First-principles data

PBEsol on HSE06 geometries run on hafnon (HfSiO₄), substitutional Y on the Hf site next to substitutional B on the Si site, charge -1, spin 1/2, about Cs symmetry, nucleus: B with 4 O at 1.46 to 1.49 Å, part of the defect, 1.48 Å from the atom with the most spin finished: a_iso(¹¹B) = -15.3 MHz, axial part b of the boron-11 hyperfine tensor (where A∥ = a + 2b) = -2.77 MHz, C_Q(¹¹B) = 0.65 MHz, spin-up minus spin-down electron count in the atom's Voronoi cell = -0.009 electrons
PBEsol on HSE06 geometries run on h-BN [P63/mmc], C on N's site next to a vacancy of B, at the measured lattice, charge -1, spin 1/2, about C1 symmetry, nucleus: B with 3 N at 1.42 to 1.47 Å, 2.4 Å from the atom with the most spin (remark: a lower, rearranged state exists) finished: a_iso(¹¹B) = -0.01 MHz, axial part b of the boron-11 hyperfine tensor (where A∥ = a + 2b) = 2.00 MHz, C_Q(¹¹B) = 3.42 MHz, spin-up minus spin-down electron count in the atom's Voronoi cell = 0.033 electrons
HSE06 run on zinc blende SiGe, F interstitial next to substitutional B on the Si site, an ordered alloy, charge -1, spin 1/2, about C3v symmetry, nucleus: B with 1 F at 1.43 Å and 3 Ge at 2.14 Å, part of the defect, 3.63 Å from the atom with the most spin (remark: this charge is never the stable one; probably depends on the cell's size; in a test radical the isotropic part was over 25% off the all-electron value) finished: a_iso(¹¹B) = 1.75 MHz, axial part b of the boron-11 hyperfine tensor (where A∥ = a + 2b) = 0.86 MHz